| Compound | Space group | Case | Functional | Remark | Result |
|---|---|---|---|---|---|
| BeHg2Zn | P21 | - | GGA-PBEsol | - | volume 18 Å^3/atom |
| Sn2Ge3Se3Te2 | Cm, #8 | Te_Sn[0] (6-fold site), 30-atom cell, from the pure elements | MACE-MPA-0 (machine-learned potential) | - | ΔEf 1.2 eV |
| GeSi2C2Sn | P3m1 | (11-20) surface, 5.2 Å film | r²SCAN | - | E_vac − EF 4.8 eV |
| (11-20)-oriented B2NP surface | R3m, #160 | 5.8 Å film | HSE | - | conduction band minimum below the vacuum level 3.9 eV |
| Mg7ZnO8 | P2/m | F substituting for O (site 4 of 4), 1 in 16 | r²SCAN | - | length of lattice vector a 5.208 angstrom; lattice parameter b 3.006 angstrom; unit cell dimension c 9.969 angstrom; mean distance between the dopant and its 6 nearest neighbours 2.216 angstrom; change in cell volume per atom 3.280 % |
| (11-20)-oriented AlGaInSb3 surface | P3m1, #156 | 4.4 Å film | PET-OMat-S (machine-learned potential) | - | surface energy σ 0.4 J m⁻² |
| HfZrCN | R3m | (11-20) surface, 9.8 Å film | vdW-DF | - | electronic density of states near the Fermi level (within about 0.2 eV) 0.389 states/eV per atom |
| PdPtGe | Pm | - | GGA-PBE | - | electronic density of states near the Fermi level (within about 0.4 eV) 0.219 states/eV per atom |
| WIn | Pm-3m, #221 | - | GGA-PBEsol | doubtful: it includes the strain energy of another functional's geometry | enthalpy of mixing ΔH_mix with respect to pure Im-3m tungsten and Im-3m indium 919.1 meV/atom |
| (110)-oriented zincblende mercury(II) selenide surface | F-43m, #216 | 4.3 Å film | HSE | - | conduction band minimum below the vacuum level 3.9 eV |
| (010)-oriented Si3GeC2 surface | Cc, #9 | 15.2 Å film | GGA-PBE | - | theoretical energy band gap 0.0 eV |
| InSb (indium monoantimonide) | - | (110) slab, 11.7 Å film | GGA-PBE | - | surface energy σ 0.4 J m⁻² |
| Al2AsSb | R3m, #160 | Sb_Al[0] (next to 3 As and 1 Sb), 28-atom cell, from the pure elements | revTPSS | doubtful: it includes the strain energy of another functional's geometry | ΔEf 1.6 eV |
| frohbergite (iron ditelluride) | - | (010) slab, 9.2 Å film | GGA-PBE | doubtful: it includes the strain energy of another functional's geometry | surface energy σ 0.8 J m⁻² |
| (001)-oriented B20 manganese silicide surface | - | 6.7 Å film | BLYP | - | net magnetic moment μ 0.8 μB per atom |
| (11-20)-oriented NiVF surface | R3m, #160 | 3.9 Å film | GGA-PBE | - | average nearest-neighbor distance ⟨dNN⟩ 2.126 angstrom; height difference between the highest and lowest nuclei in the film 3.067 angstrom; minimum nearest-neighbour distance 1.984 angstrom |
| GeSb2Se4 | R3m, #160 | - | HSE03 | doubtful: the step to a band edge, which was taken from another method's bands, may not hold here | theoretical smallest direct gap 0.298 eV |
| (001)-oriented SnK2Te3 surface | Cmce, #64 | 4.4 Å film | MACE-MPA-0 (machine-learned potential) | - | surface energy σ 0.1 J m⁻² |
| TaS2 (tantalum disulphide) | - | sheet | revPBE | - | E_vac − EF 5.8 eV |
| InSc2N3 | Immm, #71 | Sc_In[0], under +2.4% of biaxial strain in the (001) plane ({110} on the underlying cubic axes), 30-atom cell | GGA-PBEsol | - | theoretical largest energy gap near the Fermi level 0.900 eV; theoretical energy gap between occupied and unoccupied states 0.900 eV |
| HfGeO4 (hafnium germanate) | I4_1/a, #88 | V_Ge[0], 24-atom cell, from the pure elements | SevenNet-l3i5 (machine-learned potential) | - | ΔEf 11.1 eV |
| MgSrO2 | Pnma, #62 | - | SevenNet-l3i5 (machine-learned potential) | - | volume 14 Å^3/atom |
| Ge2SbGaTe5 | P3m1, #156 | Pb_Sb, 1 in 4 | LDA | doubtful: it includes the strain energy of another functional's geometry | substitution energy E_sub -0.2 eV |
| Ga4Se3S | Cm, #8 | sheet, 2 layers | r2SCAN+D3(BJ) | doubtful | conduction band minimum below the vacuum level 3.6 eV |